Calculated properties

1. Mg2Rh2Si in P4/mbm, neutral vacant rhodium site, 40 atoms per supercell: BEEF-vdW density of states within about 0.4 eV of the Fermi level 0.390 states/eV per atom